Simulation summary

DFT-PBEsol predicts that Li2HgSiS3Se in Cm (remark: doubtful) has a hole mass (harmonic mean over directions) of 1.386 m_e.

DFT (r2SCAN) gives AlNi3Zn3 in R-3m, no. 166 a volume of 12.9 Å³/atom.